Cs2NaRhCl6 (space group P-3m1); hybrid DFT (HSE06); computed minimum vertical band gap 3.565 eV